## tetragonal Mn2CoPtNi2Al2 [No. 115], neutral Al on the Pt site, 32-site supercell, all Δμ = 0 relative to the elemental phases
DFT (PBEsol) results
formation energy: 1.18 eV

## tetragonal InAl2P2As(100) surface [No. 119], thickness t = 8.0 Å
HSE06 hybrid DFT results
mean distance to the nearest neighbour: 2.397 Å
distance between the film's outermost nuclei: 6.482 Å
shortest distance between two atoms: 2.331 Å

## orthorhombic K2LiGaAs2(110) surface [No. 64], thickness t = 4.8 Å
r²SCAN+rVV10+SOC results
electron affinity: 1.94 eV

## tetragonal Y2NiCuC [No. 123], neutral C on the Ni site, 30-site supercell, all Δμ = 0 relative to the elemental phases
PET-OMat-S (machine-learned potential) results
formation energy: 1.68 eV

## monoclinic Sn3GeS4Se4 [No. 6]
OFR2 results
remark: doubtful: it includes the strain energy of another functional's geometry
formation energy: -0.38 eV per atom

## tetragonal La2Rh2Bi [No. 127]
DFT (PBEsol) results
lattice constant a: 7.683 Å
lattice constant c: 3.900 Å
density: 9.990 g/cm³
mean distance to the nearest neighbour: 2.895 Å
shortest distance between two atoms: 2.844 Å

## La2PtN2 [I4/mmm], (110) surface, 10.5 Å film
TASK results
ionization potential: 2.13 eV

## kermesite (Sb2OS2) [No. 2]
rev-vdW-DF2 results
computed band gap: 1.14 eV

## La3Zn2 [I4/mmm], (101) surface, 11.0 Å film
r²SCAN+SOC results
work function: 3.16 eV

## HgZn4S3Te2 [Cm], neutral S vacancy (site 2 of 3), 30-atom cell
r²SCAN0 results
computed widest gap near the Fermi level: 2.496 eV
computed gap between filled and empty levels: 2.496 eV

## Mg4MnSTe4 [I-4], (100) surface, 4.9 Å film
HSE06 hybrid DFT results
largest spin moment on one atom: 4.574 μB

## monoclinic CoRuP2 [No. 11], neutral P on the Co site, 32-atom host supercell
r2SCAN meta-GGA results
density of states within about 0.4 eV of the Fermi level: 0.381 states/eV per atom

## orthorhombic Pd2Au3In [No. 70]
r2SCAN meta-GGA results
density of states within about 0.4 eV of the Fermi level: 0.319 states/eV per atom

## tetragonal Mg2Ir5B2Ge [No. 127], C-for-B substitution, 1 in every 8 substituted
r2SCAN meta-GGA results
density of states within about 0.4 eV of the Fermi level: 0.161 states/eV per atom

## Sn2ZrTiS4Se4 [P-1]
vdW-DF-C09 results
density of states within about 0.4 eV of the Fermi level: 0.253 states/eV per atom

## orthorhombic BaSrB2F10 [No. 44]
GW (G0W0 from HSE06) results
computed band gap: 11.30 eV

## cubic CuAgB2C8N8 [No. 216]
DFT (PBEsol) results
remark: doubtful: the cell and its end members may not have kept one structure
energy of mixing from CuBC4N4 and AgBC4N4 in the P-43m structure: 21.12 meV/atom

## SrIn2N2 [P63/mmc]
PET-MAD-S 1.6+D3(BJ) (machine-learned potential) results
elastic constant C44: 39.49 GPa
Poisson's ratio (Hill average): 0.258
longitudinal speed of sound in a polycrystal: 5.114 km/s
transverse speed of sound in a polycrystal: 2.921 km/s
elastic Debye temperature: 372.7 K

## trigonal CoNi3Cu2(11-20) surface [No. 156], thickness t = 6.2 Å
r²SCAN+rVV10 results
work function: 4.48 eV

## LuNi, (010) film, about 8 Å thick, with La for the outermost Lu
BEEF-vdW results
computed band gap: 0.00 eV

## cubic ScNbRuRh [No. 216], neutral Sc on the Rh site, 32-atom host supercell
r2SCAN meta-GGA results
density of states within about 0.4 eV of the Fermi level: 0.823 states/eV per atom

## Ag5Cu4 [Fmmm], (010) surface, 4.0 Å film
DFT (PBEsol) results
remark: doubtful
work function: 4.65 eV

## wurtzite ZnO, Rh-for-Zn substitution, 1 in every 18 substituted
r2SCAN meta-GGA results
net spin moment of the cell: 3.001 μB
largest spin moment on one atom: 2.170 μB

## AgGa7 [Fm-3m], Al substituting for Ga (next to 12 Ga), 1 in 28
HSE06 hybrid DFT results
density of states within about 0.4 eV of the Fermi level: 0.358 states/eV per atom

## tetragonal YGeS(101) surface [No. 129], thickness t = 6.9 Å
r2SCAN meta-GGA results
electron affinity: 4.14 eV

## Sc2NiCu6 [C2/m], (100) surface, 10.9 Å film
MACE-MPA-0 (machine-learned potential) results
surface energy: 1.38 J/m²

## hexagonal ordered Sc1.5In0.5N [No. 194], As-for-N substitution, 1 in every 12 substituted
r²SCAN+SOC results
remark: doubtful
density of states within about 0.4 eV of the Fermi level: 0.328 states/eV per atom

## Li5CuO4, film with its surfaces parallel to the (100) planes, thickness ≈ 10 Å, indices referred to the ordered cell
HISS results
electron affinity: 2.49 eV

## orthorhombic Sn2SbSe4 [No. 43]
DFT (PBEsol) results
density of states within about 0.4 eV of the Fermi level: 0.316 states/eV per atom

## orthorhombic SrO2(100) surface [No. 71], thickness t = 6.3 Å
DFT (PBEsol) results
ionization potential: 2.97 eV

## tetragonal LaPtGe3(100) surface [No. 107], thickness t = 4.5 Å
WC results
computed band gap: 0.00 eV

## Cs3K2AuAs2, (11-20) film, about 9 Å thick (on the ordered crystal's own axes)
DFT (PBEsol) results
remark: doubtful: the gap is so narrow that the bands may be crossed or inverted
computed smallest direct gap: 0.222 eV